[DFT (r2SCAN)] Hf2Ti3N5 [R-3m]: incompressibility = 274 GPa
[DFT (r2SCAN)] PrZn11 [I41/amd] (remark: 4f moments left out): magnetic moment per atom = 0.00 μB/atom